First-principles data

Compound  Symmetry  Case  Functional  Result
Ca3 Pd2 Sn3  No. 12  -  PET-OMAD-S (machine-learned potential)  compression modulus 51 GPa
K2SiH6  P-3m1  (11-20) surface, 7.9 Å film  HISS  CBM depth below vacuum 2.10 eV